| Formula | Theory | Remark | Result |
|---|---|---|---|
| film of rhombohedral Sb2Te3(0001) on cubic CdSe(111)A | r²SCAN+rVV10 with HSE06 band edges | - | valence offset (film less substrate) 0.313 eV; conduction offset (film less substrate) -0.865 eV |
| Al(100) contact to 1L-α-In2Se3 (octahedral In down) | r²SCAN+rVV10 | the sheet didn't stay whole | unrelaxed work of separation 3.78 J/m²; spacing 1.82 Å; work function of the contact 4.35 eV; change of vacuum level on adding the sheet 0.137 eV |
| β-YF3-structured YF3(010)/Cu(001) interface | r²SCAN+rVV10 | - | spacing 2.33 Å |
| Hf(10-10) contact to 1L-α-In2Se3 (tetrahedral In down) | r²SCAN+rVV10 | the sheet didn't stay whole | unrelaxed work of separation 5.73 J/m²; spacing 1.32 Å; work function of the contact 3.97 eV; change of vacuum level on adding the sheet 1.44 eV |
| HfO2(110) (polar orthorhombic hafnia type)/Nb(110) interface | r²SCAN+rVV10 with HSE06 band edges | - | electron barrier 1.96 eV |
| film of tetragonal AlInP2(100) [zincblende (110)] on cubic Na2Se(111), lattice match 2 | r²SCAN+rVV10 with HSE06 band edges | - | valence offset (film less substrate) 0.808 eV; conduction offset (film less substrate) 0.0472 eV |
| film of orthorhombic IrSi(011) on tetragonal SnO2(101) | r²SCAN+rVV10 with HSE06 band edges | this method failed a lab check: a barrier's change between two metals on one substrate | electron barrier -0.0529 eV; hole barrier 2.91 eV |
| cubic Ag(100)/cubic AgCl(100) junction | r²SCAN+rVV10 | - | shortest distance across 2.76 Å; interface dipole -0.536 eV |